Calculated properties

formula & symmetry & case & theory & remark & result \\
\hline
BeAg₂SnSe₄ & No. 82 & - & DFT-PBEsol & - & hole effective mass (harmonic mean over directions) 0.184 m0; VRH shear modulus G 18.56 GPa; isotropic Young's modulus in the Voigt–Reuss–Hill (VRH) scheme 50.47 GPa; elastic constant C$_{11}$ 78.70 GPa; elastic constant C$_{12}$ 53.57 GPa \\
Y4Zn3Al & Pmmm & neutral Al vacancy, 32-atom cell, from the pure elements & hybrid DFT (HSE06) & doubtful: it includes the strain energy of another functional's geometry & energy of formation 1.75 eV \\
TaSn2S4Se2 & Cm & sheet, 2 layers & rVV10 & doubtful: the cells may differ in a second way, such as a distortion that only some of them made, so their differences needn't come from the stated change & DOS within ~0.2 eV of E$_F$ 0.223 states/eV per atom \\
Cd$_2$SPo(110) surface & I-42d & thickness t = 6.7 Å & HSEsol & - & valence band maximum below the vacuum level 5.71 eV \\
MgZr$_2$N & R3m & - & PET-MAD-S 1.6 (machine-learned potential) & - & elastic constant C$_{44}$ 31.53 GPa; ν$_H$ 0.285; longitudinal wave velocity of the polycrystalline aggregate 5.599 km s⁻¹; transverse sound velocity v$_t$ of the polycrystalline aggregate 3.072 km s⁻¹; Debye temperature derived from elastic moduli 388.6 K \\
RuPdZnGa(110) surface & F-43m & thickness t = 4.2 Å & r2SCAN+rVV10 & - & surface energy 1.97 J m⁻² \\
ZnAl$_3$ & C2/m & Ga at the Zn position (GaZn), 1 in every 9 substituted & DFT-PBEsol & - & ΔE$_{sub}$ -0.03 eV \\
MgHgTe$_2$(100) surface & Pmn2$_1$ & thickness t = 11.5 Å & DFT-PBEsol & - & surface energy 0.27 J m⁻² \\
double perovskite Sr$_2$InNbO$_6$(010) surface & P2$_1$/c & thickness t = 5.8 Å & MACE-MPA-0 (machine-learned potential) & - & surface energy 0.86 J m⁻² \\
TiNb$_3$C$_2$N$_2$ & I4/mmm & neutral antisite C on the N sublattice (CN), 32 atoms per supercell & DFT-PBEsol & - & DOS within ~0.4 eV of E$_F$ 0.390 states/eV per atom \\
Hg$_3$Zn$_5$Te$_8$ & Cm & Cu at the Zn position (CuZn) (site 3 of 4), 1 in every 10 substituted & WC & doubtful: it includes the strain energy of another functional's geometry & ΔE$_{sub}$ 1.14 eV \\
A15 V3Ge & Pm-3n & Nb substituting for Ge, 1 in 8 & DFT-PBEsol & - & DOS within ~0.4 eV of E$_F$ 1.139 states/eV per atom \\
TaNb2C3 & P4/nmm & (100) surface, 9.4 Å film & DFT (r2SCAN) & - & surface energy 3.23 J m⁻² \\
L21 TiPd$_2$In & - & Au at the Pd position (AuPd), 1 in every 16 substituted & DFT (r2SCAN) & - & unit-cell edge length a 6.415 Å; mean distance between the dopant and its 8 nearest neighbours 2.805 Å; relative change in volume per atom 0.623 % \\
Fe$_3$Co$_2$Pt$_7$Ni$_2$ & P4/mmm & - & DFT (r2SCAN) & - & compression modulus 224 GPa \\
Cu$_2$InGaO$_4$ & Imm2 & S at the O position (SO) (site 4 of 4), 1 in every 16 substituted & GW (G0W0 from r2SCAN) & - & computed largest gap near E$_F$ 1.797 eV; computed gap between the highest occupied and lowest unoccupied levels 1.797 eV \\
CaPd$_{12}$ & P6/mmm & Cd at the Pd position (CdPd) (15-fold site), x_Cd = 2.78% & DFT (r2SCAN) & - & unit-cell edge length a 5.237 Å; unit-cell parameter c 9.059 Å; mean distance between the dopant and its 15 nearest neighbours 3.027 Å; relative change in volume per atom 0.623 % \\
In2Al6AsSb7 & P3m1 & Cd substituting for In (next to 3 As and 1 Sb), 1 in 6 & DFT (r2SCAN) & - & ΔE$_{sub}$ 0.70 eV \\
FeBi$_2$(101) surface & I4/mcm & thickness t = 4.4 Å & HSE12 & - & computed band gap E$_g$ 0.00 eV \\
Y$_4$Sn$_3$ & I-43d & neutral antisite Sn on the Y sublattice (SnY), 28 atoms per supercell & DFT (r2SCAN) & - & mean outward displacement of first-shell atoms from the defect site -0.007 Å; maximum host-atom displacement Δr$_{max}$ 0.263 Å \\
Mg3Y3CuZnAl & P-6 & - & DFT (r2SCAN) & - & unit-cell edge length a 7.610 Å; unit-cell parameter c 4.047 Å \\
PbSe$_2$ & I4/mcm & S at the Se position (SSe), 1 in every 16 substituted & DFT (LDA) & - & computed gap between the highest occupied and lowest unoccupied levels 0.000 eV \\
CsHgBiF$_6$ & P312 & - & PET-MAD-S 1.6 (machine-learned potential) & - & compression modulus 22 GPa \\
ScNiSn(100) surface & Pnma & thickness t = 6.6 Å & DFT (r2SCAN) & - & average nearest-neighbor distance 2.541 Å; height difference between the highest and lowest nuclei in the film 6.308 Å; shortest interatomic distance 2.488 Å \\